According to AMSET without the carriers' screening of phonons (r2SCAN's bands fitted to HSE06's, with spin-orbit coupling), monoclinic LaS₆Y₃ [P2₁/m, monoclinic] has a relative contribution of polar optical phonons to electron scattering in the pure crystal at 600 K of 97 %, an AMSET peak σS² along the most favourable axis divided by σS² along the least favourable axis at equal n-type doping and 600 K of 11.1, an AMSET-calculated best-axis power factor (PF) at 600 K, maximized over electron concentration of 5.8 μW/(cm K²), an electron conductivity σ_n at 600 K (10¹⁹ electrons/cm³, AMSET) of 13 S/cm and an electron mobility at n = 10¹⁹ cm⁻³ and 600 K (AMSET) of 8 cm²/(V s).